Calculated properties

At the RPBE//rev-vdW-DF2 level, the CH₂N* → HCN* + H* step on the Al-terminated γ-TiAl(110) slab (remark: not checked against measurements) shows a reaction energy at infinite separation of the adsorbed species of -0.01 eV. According to r2SCAN+rVV10//rev-vdW-DF2, cyclo[CCH(O)CH₂CH₂CCHCH₂CH₂]_ad + O_ad → cyclo[CCH(O)CH₂CH₂CCHCH₂CH]_ad + OH_ad on the (111) surface of Ir (remark: not checked against measurements) has a reaction energy at infinite separation of the adsorbed species of -0.36 eV. At the optB88-vdW//r2SCAN+rVV10 level, the reaction [C2H3O2]* + Zr(NMe2)4 → NMe2* + [C2H3O2]Zr(NMe2)3* (Zr(NMe2)4 = tetrakis(dimethylamido)zirconium) at a full inhibitor layer of acetic acid (bound by AcOH → C2H3O2* + ½ H2; 5.6 per nm²) on bare (100) face of TiN (lateral cell area: 1.78 nm²) (remark: not checked against measurements) shows a reaction energy from the separated reactants to the adsorbed products of 0.29 eV. According to rev-vdW-DF2//r2SCAN+rVV10, the reaction Mo(MeCp)(CO)2(NO) → O* + C8H7MoNO2* (Mo(MeCp)(CO)2(NO) = dicarbonyl(methylcyclopentadienyl)(nitrosyl)molybdenum) at a full inhibitor layer of (dimethylamino)trimethylsilane (bound by SiMe3(NMe2) → SiC5H14N* + ½ H2; 2.0 per nm²), less one molecule per cell, on bare Mo(110) (1.54 nm² cell) (remark: not checked against measurements) has a reaction energy from the separated reactants to the adsorbed products of -8.94 eV. At the rev-vdW-DF2 level, the reaction AlFI2* → AlFI* + I* on Al/Ni-terminated NiAl(110) (remark: this method puts whole depositions too far uphill; a bond is so stretched that an adsorbate may be little more than its pieces) shows a reaction energy at infinite separation of the adsorbed species of -0.06 eV. According to RPBE//r2SCAN+rVV10, the reaction Mg-O-H* + HfCl4 → Mg-O-HfCl3* + HCl (next cycle's ligand exchange; following O-H* + MgCp2 → O-Mg(C5H5)* + CpH and then O-Mg(C5H5)* + H2O → O-Mg(OH)* + CpH; the grafted Mg is bonded to two O and one OH of the surface) on hydroxylated α-cristobalite SiO₂(101) with 4.9 single silanols per nm² (1.63 nm² slab cell) (remark: not checked against measurements; the reference surface relaxed to a lower form) has an E(separated products, best site found) − E(separated reactants) of 0.11 eV. According to rev-vdW-DF2, CNC(CH₂)NC* → CH₂CNC* + CN* on Co(0001) (remark: not checked against measurements) has a reaction energy at infinite separation of the adsorbed species of 0.28 eV. According to r2SCAN+rVV10//rev-vdW-DF2, the reaction Al(N(CH3)2)3Br* → Al(N(CH3)2)2Br* + N(CH3)2* on Al-terminated Al3Ti(110) (remark: this method puts whole depositions too far uphill) has a reaction energy at infinite separation of the adsorbed species of -1.04 eV.